- Mo-for-Si substitution at the (011) twin boundary of MnP-structure NiSi, number of solute atoms per unit GB area = 1.51 nm⁻²: PBEsol (remark: not checked against measurements; the solute's site lies off the boundary plane) segregation energy at the most favourable site relative to the corresponding bulk NiSi site, negative if bound -0.01 eV